DFT results

Hg$_{3}$SbO$_{2}$F$_{6}$ [R$\bar{3}$m, No. 166] by r2SCAN+rVV10, for the best-conducting or the mean polarisation => photon energy at which the imaginary part of the interband dielectric function reaches 1 (highest-conductivity polarization or polarization average) 3.94 eV, lowest plasmon energy (best-conducting or mean polarization) 1.69 eV
Ag4CoScO4 [P2/m] by r2SCAN, for the best-conducting or the mean polarisation => photon energy at which the imaginary part of the interband dielectric function reaches 1 (highest-conductivity polarization or polarization average) 0.38 eV
rocksalt tin antimonide by r2SCAN, for the best-conducting or the mean polarisation => photon energy at which the imaginary part of the interband dielectric function reaches 1 (highest-conductivity polarization or polarization average) 0.60 eV
CaPtP [P$\bar{6}$m2, No. 187] by r2SCAN, for the best-conducting or the mean polarisation => photon energy at which the imaginary part of the interband dielectric function reaches 1 (highest-conductivity polarization or polarization average) 0.94 eV
ThPtP [P$\bar{6}$m2, No. 187], wavelength: 633, thickness: 10 by PBEsol, for the best-conducting or the mean polarisation => photon energy at which the imaginary part of the interband dielectric function reaches 1 (highest-conductivity polarization or polarization average) 0.92 eV
BaPtSb [P$\bar{6}$m2, No. 187] by r2SCAN+rVV10, for the best-conducting or the mean polarisation => photon energy at which the imaginary part of the interband dielectric function reaches 1 (highest-conductivity polarization or polarization average) 0.40 eV, lowest plasmon energy (best-conducting or mean polarization) 2.95 eV
CaYS$_{2}$ [R$\bar{3}$m, No. 166] by r2SCAN, for the best-conducting or the mean polarisation => photon energy at which the imaginary part of the interband dielectric function reaches 1 (highest-conductivity polarization or polarization average) 1.00 eV, lowest plasmon energy (best-conducting or mean polarization) 2.22 eV
Y$_{2}$SbI$_{2}$ [P$\bar{3}$m1, No. 164] by r2SCAN+rVV10, for the best-conducting or the mean polarisation => photon energy at which the imaginary part of the interband dielectric function reaches 1 (highest-conductivity polarization or polarization average) 1.54 eV, lowest plasmon energy (best-conducting or mean polarization) 1.32 eV
delta-YH2 [Fm-3m] by r2SCAN+rVV10, for the best-conducting or the mean polarisation => photon energy at which the imaginary part of the interband dielectric function reaches 1 (highest-conductivity polarization or polarization average) 2.06 eV, lowest plasmon energy (best-conducting or mean polarization) 1.68 eV
HfI$_{3}$ (hafnium triiodide) [P6$_{3}$/mcm, No. 193] by r2SCAN+D4, for the best-conducting or the mean polarisation => photon energy at which the imaginary part of the interband dielectric function reaches 1 (highest-conductivity polarization or polarization average) 0.41 eV, lowest plasmon energy (best-conducting or mean polarization) 1.65 eV
1T-zirconium ditelluride [P$\bar{3}$m1, No. 164] by r2SCAN, for the best-conducting or the mean polarisation => photon energy at which the imaginary part of the interband dielectric function reaches 1 (highest-conductivity polarization or polarization average) 0.62 eV
Ca$_{2}$BrF$_{2}$ [I4/mmm, No. 139] by r2SCAN, for the best-conducting or the mean polarisation => photon energy at which the imaginary part of the interband dielectric function reaches 1 (highest-conductivity polarization or polarization average) 0.41 eV
BaHfAs$_{2}$ [P6$_{3}$/mmc, No. 194] by r2SCAN+rVV10, for the best-conducting or the mean polarisation => photon energy at which the imaginary part of the interband dielectric function reaches 1 (highest-conductivity polarization or polarization average) 0.60 eV, lowest plasmon energy (best-conducting or mean polarization) 0.50 eV
CoPdO$_{2}$ (palladium cobaltate) [P6$_{3}$/mmc, No. 194] by r2SCAN, for the best-conducting or the mean polarisation => photon energy at which the imaginary part of the interband dielectric function reaches 1 (highest-conductivity polarization or polarization average) 0.71 eV, lowest plasmon energy (best-conducting or mean polarization) 8.37 eV
Sr$_{2}$Cu$_{3}$O$_{5}$ [Immm, No. 71] by r2SCAN, for the best-conducting or the mean polarisation => photon energy at which the imaginary part of the interband dielectric function reaches 1 (highest-conductivity polarization or polarization average) 0.57 eV, lowest plasmon energy (best-conducting or mean polarization) 2.82 eV
Cs$_{2}$Ag$_{3}$BH$_{4}$ [R3m, No. 160] by r2SCAN+rVV10, for the best-conducting or the mean polarisation => photon energy at which the imaginary part of the interband dielectric function reaches 1 (highest-conductivity polarization or polarization average) 0.44 eV, lowest plasmon energy (best-conducting or mean polarization) 2.89 eV